{"formula": "CaZn2Ga3", "sg": "P6/mmm", "case": "Ni substituting for Zn, 1 in 12", "xc": "GGA-PBEsol", "mean density of states in a window of roughly ±0.4 eV centred on EF [states/eV per atom]": 0.336}
{"formula": "In3Ga3P2Sb4", "sg": "Cm", "case": "neutral P vacancy (site 1 of 2), 36-atom cell", "xc": "GGA-PBEsol", "mean density of states in a window of roughly ±0.4 eV centred on EF [states/eV per atom]": 0.238}
{"formula": "tetragonal Hf₄NbN₄", "sg": "I4/m, tetragonal", "case": "neutral antisite niobium on the hafnium sublattice (Nb_Hf), 36-site supercell", "xc": "HSE", "mean density of states in a window of roughly ±0.4 eV centred on EF [states/eV per atom]": 0.241}
{"formula": "TiPt2Se3Te3", "sg": "P3m1", "case": "P substituting for Te (site 1 of 3), 1 in 12", "xc": "rVV10", "mean density of states in a window of roughly ±0.4 eV centred on EF [states/eV per atom]": 0.523, "spin polarisation near the Fermi level [%]": 23.52, "total magnetization of the cell [μ_B]": 1.403, "maximum local spin moment [μ_B]": 0.345}
{"formula": "tetragonal Ca₂AgZn₄Ge₃", "sg": "P-4m2, tetragonal", "case": "neutral antisite silver on the zinc sublattice (Ag_Zn) (site 3 of 3), 30-site supercell", "xc": "r²SCAN", "mean density of states in a window of roughly ±0.4 eV centred on EF [states/eV per atom]": 0.260}
{"formula": "rhombohedral Co₃NiO₈", "sg": "R-3m, rhombohedral", "xc": "r2SCAN+rVV10", "mean density of states in a window of roughly ±0.4 eV centred on EF [states/eV per atom]": 0.551, "spin polarisation near the Fermi level [%]": -79.06, "maximum local spin moment [μ_B]": 0.731}
{"formula": "tetragonal PdAg₈", "sg": "I4/mmm, tetragonal", "case": "neutral silver self-interstitial (Agᵢ), 27-site supercell", "xc": "optB86b-vdW", "remark": "doubtful", "mean density of states in a window of roughly ±0.4 eV centred on EF [states/eV per atom]": 0.229}
{"formula": "tetragonal ordered ZrTa₀.₅Nb₀.₅Ni₂Ge₄", "sg": "I4mm, tetragonal", "xc": "GGA-PBEsol", "mean density of states in a window of roughly ±0.4 eV centred on EF [states/eV per atom]": 0.620, "polycrystalline shear modulus in the Voigt-Reuss-Hill approximation [GPa]": 83.55, "Young's modulus E in the Hill approximation [GPa]": 211.9, "highest zone-center phonon frequency of the computed cell [1/cm]": 280.1, "energy relative to the composition-weighted average of ZrNbNi₂Ge₄ and ZrTaNi₂Ge₄ in their P4mm forms [meV/atom]": -0.308, "Poisson's ratio (Voigt–Reuss–Hill average)": 0.268}
{"formula": "orthorhombic HfNb₂P", "sg": "Cmcm, orthorhombic", "xc": "r²SCAN", "mean density of states in a window of roughly ±0.4 eV centred on EF [states/eV per atom]": 0.457}
{"formula": "orthorhombic CuMnZrS₄", "sg": "Imma, orthorhombic", "case": "nitrogen at the sulfur position (N_S) (next to 1 Cu, 1 Mn and 2 Zr), 1 of 16 replaced", "xc": "r²SCAN", "mean density of states in a window of roughly ±0.4 eV centred on EF [states/eV per atom]": 0.261, "spin polarisation near the Fermi level [%]": 87.10, "total magnetization of the cell [μ_B]": 15, "maximum local spin moment [μ_B]": 3.883}
{"formula": "tetragonal ordered Sr₀.₂₅Ca₀.₇₅Au", "sg": "P4/mmm, tetragonal", "case": "neutral calcium self-interstitial (Caᵢ), 32-site supercell", "xc": "r²SCAN", "mean density of states in a window of roughly ±0.4 eV centred on EF [states/eV per atom]": 0.600}
{"formula": "cubic Co₄InO₈", "sg": "F-43m, cubic", "case": "nickel at the cobalt position (Ni_Co), 1 of 8 replaced", "xc": "GGA-PBEsol", "mean density of states in a window of roughly ±0.4 eV centred on EF [states/eV per atom]": 0.811, "spin polarisation near the Fermi level [%]": -16.35, "total magnetization of the cell [μ_B]": 0.894, "maximum local spin moment [μ_B]": 0.168}